Simulation summary

clean InAs(110) surface, reaction In(CH3)3(g) → In(CH3)2* + CH3* (dissociative adsorption; In(CH3)2 goes to the As atom and CH3 to the In atom) at two bonded surface atoms (bare In and bare As), 1.57 nm² cell
functional: rev-vdW-DF2//r2SCAN+rVV10
remark: not checked against measurements
energy of adsorption before reaction, with negative values for bound states: -0.96 eV
reaction energy from separated reactants to product: -1.21 eV

(101)-oriented alpha-cristobalite SiO2 with a silanol number of 4.9 OH/nm2 (all single silanols), reaction In-O-H* + GaMe3 → In-O-GaMe2* + CH4 (next cycle's ligand exchange; following O-H* + InMe3 → O-InMe2* + CH4 and then O-InMe2* + H2O → O-InMe(OH)* + CH4 and then O-InMe(OH)* + H2O → O-In(OH)2* + CH4; the grafted In is bonded to one O and one OH of the surface), 1.63 nm² cell
functional: RPBE//r2SCAN+rVV10
remark: not checked against measurements; the starting surface has a lower form
energy change on reactant adsorption (adsorbed minus separated): -0.12 eV
E(separated products) − E(separated reactants): -0.65 eV
reaction energy at the best site found, after byproduct desorption and relative to the separated reactants: -0.73 eV
pre-desorption reaction energy E_rxn (vs. separated reactants): -0.60 eV
ΔE_des (gaseous product): -0.06 eV

otherwise H-covered Si(001)-(2×1) with SB steps (nonrebonded), reaction Ga(CH3)3(g) → Ga(CH3)2* + CH3* (dissociative adsorption) at two neighbouring atoms of a step's edge (bare Si and bare Si), 4.73 nm² cell
functional: HSE06-D3(BJ)//r2SCAN+rVV10
remark: not checked against measurements; its electronic state is in doubt
energy of adsorption before reaction, with negative values for bound states: -0.59 eV

β-Si3N4(0001) surface with 6.0 NH2/nm² and 6.0 NH/nm², reaction N-H* + Ge(NMe2)4 → N-Ge(NMe2)3* + HNMe2 (first ligand exchange), 1.50 nm² cell
functional: HSE06-D3(BJ)//r2SCAN+rVV10
remark: not checked against measurements
energy change on reactant adsorption (adsorbed minus separated): -0.77 eV
E(separated products) − E(separated reactants): -0.38 eV
reaction energy at the best site found, after byproduct desorption and relative to the separated reactants: -0.53 eV
pre-desorption reaction energy E_rxn (vs. separated reactants): -0.86 eV
ΔE_des (gaseous product): 0.47 eV

hydroxylated Al2O3(0001) of the α phase, with 15.3 bridging OH groups per nm², reaction O-H* + AlH3(NMe3) → O-AlH2(NMe3)* + H2 (first ligand exchange), 1.37 nm² cell
functional: r2SCAN+rVV10
remark: not checked against measurements
energy change on reactant adsorption (adsorbed minus separated): -1.17 eV
E(separated products) − E(separated reactants): -1.59 eV
reaction energy at the best site found, after byproduct desorption and relative to the separated reactants: -1.87 eV
pre-desorption reaction energy E_rxn (vs. separated reactants): -1.68 eV
ΔE_des (gaseous product): 0.09 eV

H-terminated Ge(111) with one H per top-layer Ge atom, etch step (*Ge)3Ge(OCH3) + HCl(g) → (*Ge)2GeCl(OCH3) + *GeH (HCl breaking the Ge-Ge back bond), 1.25 nm² cell
functional: RPBE//r2SCAN+rVV10
remark: not checked against measurements
energy of adsorption before the reaction step (negative if bound): -0.12 eV
reaction energy relative to the separated reactants: 0.75 eV

bare zinc-blende ZnS(110), etch step *ZnBr + HBr(g) → *ZnBr-Br + H (on 1 S), where Br is shared with Zn (HBr splitting its H-Br bond; once the site has reacted with 1 HBr), 1.22 nm² cell
functional: r2SCAN+rVV10
remark: not checked against measurements
energy of adsorption before the reaction step (negative if bound): -0.93 eV
reaction energy relative to the separated reactants: -0.68 eV

(10-10) face of AlN with all outermost Al singly NH2-terminated and all outermost N singly H-terminated, reaction N-AlCl2* + NH2 → N-AlCl(NH2)* + Cl (ligand's substitution by a radical; following N-H* + AlCl3 → N-AlCl2* + HCl; the grafted Al is bonded to one N and two NH2 of the surface), 0.93 nm² cell
functional: rev-vdW-DF2//r2SCAN+rVV10
remark: not checked against measurements
energy change on reactant adsorption (adsorbed minus separated): -0.26 eV
E(separated products) − E(separated reactants): 0.70 eV
pre-desorption reaction energy E_rxn (vs. separated reactants): -0.80 eV
ΔE_des (gaseous product): 1.50 eV

hydroxylated bixbyite In2O3(111), with 3.4 bridging OH per nm², reaction O-H* + SnCl4 → O-SnCl3* + HCl (first ligand exchange), 1.78 nm² cell
functional: HSE06-D3(BJ)//r2SCAN+rVV10
remark: not checked against measurements
energy of adsorption before reaction, with negative values for bound states: -2.06 eV
energy of reaction between isolated reactants and isolated products: -0.60 eV
E(separated products, best site found) − E(separated reactants): -0.83 eV
pre-desorption reaction energy, from separated reactants to adsorbed products: -1.06 eV
energy required to desorb the gaseous product: 0.46 eV

α-AlF3(01-12), five-coordinated site, ligand transfer F* + SiBr4 → Br* + SiFBr3, which hands Br to a top Al atom (originally bonded to 5 F), 1.92 nm² cell
functional: r2SCAN+rVV10
remark: not checked against measurements
energy of adsorption before the reaction step (negative if bound): -0.75 eV
energy of the adsorbed product state with respect to the separated reactants: -0.52 eV

β-phase ZrF4(-111), ligand transfer F* + SiCl2(CH3)2 → Cl* + SiFCl(CH3)2, which hands Cl to a top Zr atom (originally bonded to 6 F), 1.80 nm² cell
functional: RPBE//r2SCAN+rVV10
remark: not checked against measurements
energy of adsorption before the reaction step (negative if bound): 0.49 eV
E_rxn, isolated reactants to isolated products: -0.06 eV
energy of the adsorbed product state with respect to the separated reactants: 0.41 eV
E_des(product): -0.47 eV

m-HfO2(-111) (clean), reaction CCTBA → CO* + C11H10Co2O5* (dissociative adsorption), 1.31 nm² cell
functional: rev-vdW-DF2//r2SCAN+rVV10
remark: not checked against measurements; a more strongly bound state lies off this path
energy of adsorption before reaction, with negative values for bound states: -0.87 eV

fluorinated (-111) surface of monoclinic ZrO2 (18.0 F per nm²), etch step HCl(g) → Cl (on 1 Zr) + H (on 1 O), with the surface's Zr-F, Zr-F and Zr-F formed, and F-Zr, Zr-F and Zr-F parted (HCl splitting its H-Cl bond, starting over Zr and O), 1.33 nm² cell
functional: rev-vdW-DF2//r2SCAN+rVV10
remark: not checked against measurements; the surface is metastable, as it has a lower form
energy change on adsorption of the intact reactant (negative if bound): -0.30 eV
product energy relative to the separated reactants: 0.66 eV

Ge(001)-(2×1)-H surface, reaction Si3H8(g) + H* → Si2H5* + SiH4(g) (exchange with a surface group; the molecule's Si atom gives one of its own H atoms to the leaving group, and takes the surface's) at a surface Sn atom next to Ge, 2.56 nm² cell
functional: ωB97M-V//r2SCAN+rVV10
remark: not checked against measurements
energy of adsorption before reaction, with negative values for bound states: -0.61 eV
energy of reaction between isolated reactants and isolated products: -0.61 eV
pre-desorption reaction energy, from separated reactants to adsorbed products: -0.88 eV
energy required to desorb the gaseous product: 0.26 eV

clean InN(10-10) surface, reaction Ga(C2H5)3(g) → Ga(C2H5)2* + C2H5* (dissociative adsorption; Ga(C2H5)2 goes to the N atom and C2H5 to the In atom) at two bonded surface atoms (bare In and bare N), 1.61 nm² cell
functional: r2SCAN+rVV10
remark: not checked against measurements
energy of adsorption before reaction, with negative values for bound states: -2.24 eV
reaction energy from separated reactants to product: -2.89 eV